{"compound": "Te3V", "space_group": "Cmcm", "system": "at 1 GPa", "method": "rev-vdW-DF2", "average DOS within approximately ±0.2 eV of the Fermi level [states/eV per atom]": 0.525}
{"compound": "HgI", "space_group": "Pm-3m", "system": "at 0.5 GPa", "method": "r2SCAN+D3(BJ)", "crystallographic density Dx [g/cc]": 9.095, "average nearest-neighbour interatomic distance [Å]": 3.387, "shortest interatomic distance involving Hg [Å]": 3.387, "observed": "HgI (tetragonal, I4/mmm) at ambient pressure: density 7.7 g/cm³ (298 K)"}
{"compound": "Al6Cr6Mn", "space_group": "Immm", "system": "same cell size and shape as MnCr6Ga6", "method": "PBEsol+SOC", "calculated electronic band gap [eV]": 0.0}
{"compound": "Nb4ZnC2As", "space_group": "P-6m2", "system": "-1.5% biaxial strain in the (0001) plane", "method": "DFT-r2SCAN", "volume [Å^3/atom]": 14}
{"compound": "O16SeSr2TeV4", "space_group": "C2/m", "system": "at 1.5 GPa", "method": "DFT-r2SCAN", "calculated electronic band gap [eV]": 1.6}
{"compound": "ordered NaBr0.5I0.5", "system": "nanosheet", "method": "HSEsol", "calculated direct gap Eg,dir [eV]": 5.120}
{"compound": "KNbO3", "space_group": "Amm2", "system": "+4.5% shear deformation between [001] and [100]", "method": "DFT-HSE06", "strain energy per atom [meV per atom]": 7.059, "tangential stress [GPa]": 3.994}
{"compound": "IrAgS4", "space_group": "P2/m", "method": "DFT-PBEsol", "VRH shear modulus G [GPa]": 42.37, "Hill-averaged Young's modulus [GPa]": 103.2, "Poisson's ratio νH in the Hill approximation": 0.217, "polycrystalline longitudinal elastic wave velocity vl [km/s]": 4.234, "isotropic aggregate VS [km/s]": 2.544, "elastic-constant Debye temperature TD [K]": 319.0}